DFT results

crystal & space group & functional & CIE L* & CIELAB a* & CIE b* & chroma (C*_ab) \\
\hline
Sc₈Ge₃SeS₄ & R-3m & r²SCAN & 70 & -2 & 5 & 6 \\
CaPdAl5 & P4/mmm & r²SCAN & 84 & -2 & 5 & 6 \\
Ca₂RhCu & P2₁/m & r²SCAN & 75 & 0.00 & 2 & 2 \\
Ba2Pd3PtAs4 & P-4m2 & r²SCAN & 70 & 9 & 18 & 20 \\
HoBe₁₃ & Fm-3c & r²SCAN & 75 & -1 & 4 & 4 \\
Sr3Pt2Zn3 & Cmcm & r²SCAN & 77 & -1 & -2 & 2 \\
Zr₂MnFe₃ & P6₃/mmc & r²SCAN & 81 & -1 & 3 & 3 \\
Nb₂RhS₆ & C2/m & r2SCAN+rVV10 & 66 & 1 & 1 & 2 \\
SrPtAgAl₅ & Imm2 & r²SCAN & 80 & -1 & -4 & 4 \\
Sc₂NiPd & P4/mmm & r²SCAN & 69 & 4 & 10 & 11 \\
Ti4Mn3Pt & Pmmm & r²SCAN & 78 & 2 & 0.00 & 2 \\
ScIr₄Ge₂ & P4₂/mnm & r²SCAN & 80 & -1 & 2 & 2 \\